DFT results

At the scalar-relativistic LDA level, a single gas-phase pair of neutral V and Zr atoms (lowest electronic state found, classical scattering by the repulsive part of the potential, by centre-of-mass energy) (remark: not checked against measurements) shows a momentum-transport cross section for collisions at 100 eV of 3.65 Å², a momentum-transport cross section for collisions at 300 eV of 2.37 Å², a momentum-transport cross section for collisions at 1000 eV of 1.31 Å² and a momentum-transport cross section for collisions at 3000 eV of 0.657 Å².